First-principles data

Within r2SCAN shifted to the HSE06 gap, tetragonal K$_2$CaTa$_2$O$_7$ [I4/mmm, no. 139] is found to have a long-wavelength refractive index of 1.93, an electronic dielectric constant of 3.72, a n(589 nm) of 1.97, a birefringence in the long-wavelength limit of 0.056, a Δn at 589 nm of 0.057 and an Abbe number (ν$_d$) of 33. orthorhombic CuSiO$_3$ [Pmma, no. 51] was studied in r2SCAN+rVV10, where its C11 equals 51.7 GPa, its C12 equals 22.2 GPa, its C13 equals 44.2 GPa, its C22 equals 376 GPa, its C23 equals 31.3 GPa and its C33 equals 55.9 GPa. cubic NbCo$_4$Cu [F-43m, no. 216] was studied in DFT-r2SCAN, where its shear modulus of elasticity equals 60.0 GPa, its Young's modulus equals 163 GPa, its Poisson ratio equals 0.36, its ρ$_{calc}$ equals 8.93 g/cm³, its incompressibility K equals 190 GPa and its universal anisotropy index A^U equals 0.30. Within r2SCAN+SOC, tetragonal SnGe$_2$O$_4$ [P4$_2$/mbc, no. 135] is found to have a r²SCAN bandgap including SOC of 2.04 eV. triclinic Ba$_2$In$_2$Sb$_2$P [P-1, no. 2] was studied in r2SCAN+rVV10, where its ⟨q$_{Bader}$⟩(Ba) equals 1.27 e, its ⟨q$_{Bader}$⟩(In) equals 0.25 e, its ⟨q$_{Bader}$⟩(Sb) equals -0.79 e and its ⟨q$_{Bader}$⟩(P) equals -1.46 e. Within DFT-r2SCAN, tetragonal HfNi$_9$Sn$_2$ [P4/mmm, no. 123] is found to have a reflectivity at 450 nm of 51 %, a reflectivity at 550 nm of 60 %, a reflectivity at 633 nm of 65 % and a reflectivity at 650 nm of 65 %. Within r2SCAN+U, KPbNpCl6 [P-31c] is found to have a nearest-neighbour bond length d(Np–Cl) of 2.76 angstrom, a nearest-neighbour bond length d(Pb–Cl) of 2.90 angstrom and a nearest-neighbour bond length d(K–Cl) of 3.18 angstrom. Within r2SCAN+rVV10, monoclinic Ba$_6$PdP$_2$ [C2/m, no. 12] is found to have a ⟨q$_{Bader}$⟩(Ba) of 0.98 e, a ⟨q$_{Bader}$⟩(Pd) of -1.59 e and a ⟨q$_{Bader}$⟩(P) of -1.90 e. YPd3Cu8 [P3m1] was studied in DFT-r2SCAN, where its average Bader volume of Y equals 13.3 Å3, its average Bader volume of Pd equals 17.4 Å3 and its average Bader volume of Cu equals 12.1 Å3. Within r2SCAN+rVV10, trigonal NaAgSnCl$_6$ [P-31c, no. 163] is found to have an electron DOS effective mass of 0.56 m₀, an effective density of states for electrons at T = 300 K of 1e+19 per cm³, an energy of the next conduction band above the lowest one of 0.64 eV, a valence-band hole effective mass of 1.5 m₀, a DOS effective mass m*$_{DOS}$ (holes) of 8.1 m₀ and an effective density of states at the valence band edge at 300 K of 5.8e+20 per cm³. tetragonal LaCo$_2$BP [I4mm, no. 107] was studied in DFT-r2SCAN, where its V$_{zz}$ at the La nucleus equals -11.9 ×10²¹ V/m², its EFG asymmetry (La) equals 0.00, its magnitude of the La quadrupole coupling constant equals 59.5 MHz, its max. NQR freq. (La) equals 12.7 MHz, its V$_{zz}$ at the Co nucleus equals 2.92 ×10²¹ V/m² and its EFG asymmetry (Co) equals 0.59. Within DFT-r2SCAN, orthorhombic Cs$_2$Pu$_2$F$_7$ [Cmmm, no. 65] is found to have a magnetic moment per atom of 1.00 Bohr magnetons per atom. Within DFT-r2SCAN, orthorhombic Ca$_5$MgCu$_2$ [Immm, no. 71] is found to have a Fermi-level density of states of 0.65 per eV per atom. Within DFT-r2SCAN, tetragonal ZrRhIn$_5$ [P4/mmm, no. 123] is found to have an ε′(633 nm) of 4.5 and an imaginary part of the relative permittivity at 633 nm of 22. hexagonal Ba$_4$Sm$_4$Zn$_3$PtO$_{15}$ [P6$_3$mc, no. 186] was studied in DFT-r2SCAN, where its Pt 5d PDOS per atom integrated over occupied states equals 7.6, its centroid of the occupied Pt 5d PDOS (E$_{VBM}$ = 0) equals -3.61 eV, its O 2p PDOS per atom integrated over occupied states equals 5.1 and its centroid of the occupied O 2p PDOS (E$_{VBM}$ = 0) equals -2.29 eV. monoclinic VRh$_2$Pt$_8$ [C2/m, no. 12] was studied in DFT-r2SCAN, where its average Bader volume of V equals 8.8 Å3, its average Bader volume of Rh equals 13.7 Å3 and its average Bader volume of Pt equals 15.9 Å3. trigonal Cs$_2$ReF$_6$ [P-3m1, no. 164] was studied in DFT-r2SCAN, where its ⟨q$_{Bader}$⟩(Cs) equals 0.94 e, its ⟨q$_{Bader}$⟩(Re) equals 2.51 e and its ⟨q$_{Bader}$⟩(F) equals -0.73 e. triclinic Ta$_4$CoRh$_5$ [P-1, no. 2] was studied in DFT-r2SCAN, where its largest sphere-integrated spin magnetic moment equals 1.20 μB. Within DFT-r2SCAN, LaCu2GaGe [P4/nmm] is found to have a La 5d PDOS per atom integrated over occupied states of 2.3, an occupied La 5d band centre relative to E$_F$ of -2.46 eV, a La 4f PDOS per atom integrated over occupied states of 0.2, an occupied La 4f band centre relative to E$_F$ of -1.84 eV, a Cu 3d PDOS per atom integrated over occupied states of 9.7 and an occupied Cu 3d band centre relative to E$_F$ of -3.33 eV. monoclinic Sr$_2$Ni$_5$Ge$_4$ [C2/m, no. 12] was studied in DFT-r2SCAN (remark: metallic, and in good metals electrons carry most of the heat), where its Pugh's ductility index (B/G) equals 1.84, its longitudinal sound velocity v$_L$ equals 4.23 km s⁻¹, its shear-wave speed c$_s$ equals 2.37 km s⁻¹, its Debye velocity equals 2.64 km s⁻¹, its Debye temperature (Θ$_D$) equals 302 K and its minimum phonon thermal conductivity equals 0.74 W/m-K. Within DFT-r2SCAN, orthorhombic Mg$_3$Rh$_2$P$_2$ [Pbcm, no. 57] is found to have a ⟨q$_{Bader}$⟩(Mg) of 1.61 e, a ⟨q$_{Bader}$⟩(Rh) of -1.25 e and a ⟨q$_{Bader}$⟩(P) of -1.17 e. Within r2SCAN shifted to the HSE06 gap, Cs3NaTc2O8 [C2/m] is found to have a computed excess of the optical onset over the energy gap of 0.03 eV, a direct absorption edge (α = 10 μm⁻¹) of 1.88 eV, a 589 nm absorption coefficient due to k-conserving transitions of 0.71 per μm and a theoretical maximum power conversion efficiency of a 0.5 μm thick solar cell from direct absorption of 13.4 %. Within DFT-r2SCAN, monoclinic Ru(TeO$_3$)$_2$ [P2$_1$/c, no. 14] is found to have a largest sphere-integrated spin magnetic moment of 1.13 μB and an energy change from the most favourable altermagnetic order to the most favourable competing order of -2.7 meV per magnetic atom. tetragonal LaPdPtIn$_2$ [P4/nmm, no. 129] was studied in DFT-r2SCAN, where its reflectivity at 450 nm equals 39 %, its reflectivity at 550 nm equals 54 %, its reflectivity at 633 nm equals 57 % and its reflectivity at 650 nm equals 57 %. Within DFT-r2SCAN, Pt2Cu3Zn4 [C2/m] is found to have an imaginary dielectric function ε$_2$ (interband only) at 0.5 eV of 67, an imaginary dielectric function ε$_2$ (interband only) at 0.75 eV of 52, an imaginary dielectric function ε$_2$ (interband only) at 1 eV of 38, an imaginary dielectric function ε$_2$ (interband only) at 1.25 eV of 25, an imaginary dielectric function ε$_2$ (interband only) at 1.5 eV of 19 and an imaginary dielectric function ε$_2$ (interband only) at 2 eV of 8.3. Within r2SCAN+rVV10 shifted to the HSE06 gap, triclinic C$_7$H$_6$Cl$_2$N$_2$S [P-1, no. 2] is found to have a direct absorption edge (α = 1 μm⁻¹) of 4.34 eV, a computed excess of the optical onset over the energy gap of 0.18 eV, a direct absorption edge (α = 10 μm⁻¹) of 4.44 eV, a 589 nm absorption coefficient due to k-conserving transitions of 0.00 per μm and a theoretical maximum power conversion efficiency of a 0.5 μm thick solar cell from direct absorption of 0.0 %. Within DFT-r2SCAN, hexagonal Ca$_{10}$Pt$_7$Ge$_3$ [P6$_3$/mcm, no. 193] is found to have a Fermi-level density of states of 0.18 per eV per atom. monoclinic Ba$_2$Mg$_2$Bi$_2$Sb [C2/m, no. 12] was studied in r2SCAN+rVV10, where its magnetic moment per atom equals 0.00 Bohr magnetons per atom. Within r2SCAN+U, monoclinic CoO(SO$_4$) [C2/c, no. 15] is found to have a computed E$_g$^dir of 0.10 eV. monoclinic Na$_2$ScPaTe$_4$ [P2/m, no. 10] was studied in r2SCAN+rVV10, where its DOS at E$_F$ with SOC equals 0.40 per eV per atom. Within r2SCAN+rVV10, tetragonal Cs$_4$GeS$_4$ [P4$_2$/nmc, no. 137] is found to have an electron effective mass m* of 0.80 m₀. cubic ordered CdTe$_{0.75}$Se$_{0.25}$ [P-43m, no. 215] was studied in DFT-HSE06, where its computed E$_g$^dir equals 1.44 eV, its computed fundamental gap including spin–orbit effects equals 1.17 eV and its computed minimum vertical band gap in the presence of SOC equals 1.17 eV.